Simulation summary

- α-gallium mononitride, lithium on the gallium site paired with a beryllium interstitial defect, net magnetization 1 μB (q = +1), 0 μB (q = 0): HSE06 (remark: it has rearranged away from the named sites; the same atoms are lower as another defect; from an extrapolated curve; such values missed their lab check) ΔE_rel at q = +1, initial geometry q = 0 0.52 eV, Huang–Rhys factor S for relaxation in charge state +1 from the geometry of charge state 0 13
- bare monoclinic ZrO2(-111), C atom (in C4H9O; bonded to 3 H and C; one of 3 alike) of reacted tBuOH (split into C4H9O (on Zr) and H (on O)), coverage 0.75 per nm²: r2SCAN ΔSCF on r2SCAN+rVV10 geometries (remark: its lab check passed, but had no case like this; other products may be lower) C 1s core-level binding energy (CLBE, from the surface's pre-adsorption vacuum level, aligned to one measured peak) 289.64 eV
- rutile tin(IV) oxide (P42/mnm), aluminum on the tin site, net magnetization 2 μB (q = +1), 1 μB (q = 0): DD-r2SCAN (remark: from an extrapolated curve; such values missed their lab check) ΔE_rel at q = +1, initial geometry q = 0 1.29 eV, Huang–Rhys factor S for relaxation in charge state +1 from the geometry of charge state 0 39
- Si (elemental silicon) (Fd-3m), Zn interstitial at the perfect screw (0°) dislocation, Burgers vector 1/2⟨110⟩, line along ⟨110⟩, core structure: glide set, reconstructed with a double period, one defect per 15.4 Å of line: dielectric-dependent r2SCAN hybrid on r2SCAN geometries (remark: the same calculation in r2SCAN missed its lab check; the clean core has a lower form, which was corrected for) segregation energy from the bulk (charge state +1) to the dislocation core (charge state 0), Fermi level at mid-gap, sign chosen so that positive means attraction 1.39 eV
- Zr4Al3 (P6/mmm), nitrogen interstitial defect paired with an aluminum vacancy defect: GGA-PBEsol (remark: not checked against measurements) ΔEf relative to the most stable N site (Zr-rich limit set by E_f = 0 for a native defect) 0.60 eV, ΔEf relative to the most stable N site (Al-rich limit set by E_f = 0 for a native defect) 2.19 eV, formation energy above that of the most favorable N site, for chemical potentials at the middle of their allowed range 1.40 eV
- aqueous NH2O⁻-mediated cleavage of Si-B in SiH2(OH)-BH3⁻, a cluster mimicking B-doped silicon, direct mechanism with no adduct intermediate, 3 additional explicit waters, etchant concentration 1 mol/L: DLPNO-CCSD(T)/CBS//B3LYP-D4 plus ωB97M-V/SMD solvation (remark: this method missed its lab check; the change with temperature is unreliable; continuum solvation is poor at so high a charge) log₁₀(k_TST/s⁻¹) per bond (80 °C, [etchant] = 1 M) -7.7
- the reaction Hf(NH3)F2* → Hf(NH2)F2* + H* on Hf/N-terminated HfN(100): optB88-vdW//rev-vdW-DF2 (remark: the same calculation in rev-vdW-DF2 missed its lab check; the barrier may be too low, as DFT didn't follow the whole path) ETS − EIS, with the adsorbed reactant as initial state 0.58 eV
- O2 adsorbed on zinc-blende ZnS(110), with one H2S for each top Zn, a third of them split into SH and H, coverage 0.82 per nm², intact: r2SCAN+rVV10 (remark: at best metastable, as a reacted form is lower in r2SCAN+rVV10) net Bader charge of the adsorbate -0.03 e, vacuum energy level shift on adsorption -0.03 eV, absolute Hirshfeld spin moment of the adsorbate 1.97 Bohr magnetons
- clean Au(111) single-crystal surface, ordered monolayer of the phosphonic acid C11H23O3P (R-PO(OH)2 → RPO3H* + ½ H2, R = undec-10-enyl): rev-vdW-DF2 (remark: this kind of calculation missed its lab check; without the herringbone reconstruction) surface coverage that minimizes the energy per molecule (out of 3.43, 3.92 and 4.58) 4.58 molecules/nm²
- reaction Ti(N(CH3)2)3Cp(g) + 2 SiH2Cl2(g) → TiSi2(s) + CpH(g) + 3 CH3NCH2(g) + H2(g) + 4 HCl(g): ωB97M-V with measured sublimation enthalpies and rev-vdW-DF2's formation energy of the solid (remark: this method missed its lab check) ΔH(298 K) of reaction 6.02 eV
- P adatom on bare AlN(10-10): transition-state theory on rev-vdW-DF2 with r2SCAN+rVV10's prefactor (remark: the same calculation in r2SCAN+rVV10 missed its lab check on barriers) hop frequency per pathway in the easiest direction at 25 °C 5.8e-08 s⁻¹, hop frequency per pathway in the easiest direction at 100 °C 0.00063 s⁻¹, hop frequency per pathway in the easiest direction at 250 °C 25 s⁻¹, hop frequency per pathway in the easiest direction at 400 °C 8900 s⁻¹
- non-crystalline In–Ga–Zn oxide with [In]:[Ga]:[Zn] = 2:1:2, In atom (neighbours O at 2.09, 2.12, 2.18 and 2.18 Å; H at 1.81 Å; nearest metal Zn at 2.87 Å; 1.81 Å from the defect) at interstitial H (charge -1; as H on metal; nearest metals In at 1.8 Å, Zn at 1.9 Å, Ga at 2.7 Å, Zn at 2.8 Å and In at 3.6 Å): LAK on r2SCAN geometries (remark: such values missed their lab check, which had only other elements; a learned potential made the glass; usually not the lowest form at this charge; includes a lasting rearrangement of the glass) C_Q (e²qQ/h) of ¹¹⁵In 276 MHz, electric-field-gradient (EFG) asymmetry η 0.57